Calculations on F in the asymmetric 52.2° Σ75 (3 -4 0)/(2 -11 10) boundary of a bcc W bicrystal (most stable arrangement found, 2.66 solute atoms per nm²) with PBEsol (remark: not checked against measurements; the solute changed the boundary's structure) yield a mean E_seg per solute from the lowest-energy site in bulk W, negative if bound of -4.10 eV.